Simulation summary

AlB3N4 [P-6m2]
functional: r²SCAN+D3(BJ)
directionally averaged hole effective mass (harmonic mean): 1.251 m₀